First-principles data

crystal	space group	method	quadrupole coupling size (Zn) [MHz]	highest NQR line (Zn) [MHz]	field gradient Vzz (In) [×10²¹ V/m²]	field gradient's asymmetry (In)	quadrupole coupling size (In) [MHz]	highest NQR line (In) [MHz]
Ba4ZnIn2	I4/mmm	r2SCAN	5.74	1.72	-8.73	0.95	163	25.1